Computed values

Crystal; Space group; Method; Theoretical band gap Eg [eV]
Ca3HfZn10; Immm; r2SCAN; 0.00